Calculated properties

Q: What does r²SCAN ΔSCF on r²SCAN+rVV10 geometries give for an F atom (in F5W; bonded to W, and to Hf of the surface; F-W 2.11 Å, F-surface Hf 2.09 Å) of the adsorbed product of the step O-H* + WF6 → O-WF5* + HF on hydroxylated m-HfO$_{2}$($\bar{1}$11) slab with 2.3 singly coordinated and 2.3 bridge-bonded OH groups per nm² of surface (coverage 0.76 × 10¹⁴ cm⁻²) (remark: its lab check passed, but had no case like this; the product may have lower forms)?
A: The core-level F 1s binding energy (from the vacuum level of the adsorbate-free surface, calibrated to one measured line) is 690.30 eV.

Task: estimate the r²SCAN ΔSCF on r²SCAN+rVV10 geometries result for an F atom (bonded to Al; accepting 2 H bonds from O) of intact adsorbed AlMe2F on SiO$_{2}$(101) (α-cristobalite, single SiOH: 4.9 nm⁻²) (coverage 0.61 × 10¹⁴ cm⁻²) (remark: its lab check passed, but had no case like this).
Answer: core-level F 1s binding energy (from the vacuum level of the adsorbate-free surface, calibrated to one measured line) 691.17 eV

Task: estimate the RPBE ΔSCF on r²SCAN+rVV10 geometries result for an F atom (bonded to Si, and to Ru of the surface) of intact adsorbed SiMe3F on bare Ru(0001) (coverage 0.99 per nm²) (remark: its lab check passed, but had no case like this; at best metastable, as a reacted form is lower).
Answer: core-level F 1s binding energy (from the Fermi level, calibrated to one measured line) 685.87 eV

Task: estimate the PBEsol ΔSCF on r²SCAN+rVV10 geometries result for an F atom (bonded to Xe) of intact adsorbed XeF2 on amorphous Al$_{2}$O$_{3}$ with a surface fluorine density of 7.2 nm⁻² (coverage 0.90 × 10¹⁴ cm⁻²) (remark: its lab check passed, but had no case like this; one small patch, and a learned potential made the glass; the surface is metastable, as it has a lower form; at best metastable, as a reacted form is lower; less sure, as electrons probably drifted into a level that the hole pulls down).
Answer: core-level F 1s binding energy (from the vacuum level of the adsorbate-free surface, calibrated to one measured line) 691.98 eV

Q: What does PBEsol ΔSCF on r²SCAN+rVV10 geometries give for an F atom (in F3W; bonded to W, and to Mo of the surface; one of 2 alike) of the adsorbed product of the step WF4* → WF3* + F* (earlier: WF6 dissociates at its bond to F, then the fragment gives F to the face) on adsorbate-free Mo (110) facet (coverage 0.89 × 10¹⁴ cm⁻²) (remark: its lab check passed, but had no case like this; the product may have lower forms)?
A: The core-level F 1s binding energy (from the Fermi level, calibrated to one measured line) is 684.61 eV.